Computed values

N vacancy near the interface of a SiO₂ layer on top of Si₃N₄, 5.0 Å deep in the a-Si₃N₄ layer measured from interface 2, bonded to 3 Si | r²SCAN (remark: one site in one model; the glass itself may hold the carrier; the same calculation in HSE06 missed its lab check) | thermodynamic transition level ε(+1/-1) relative to the valence band maximum of amorphous Si₃N₄: 0.78 eV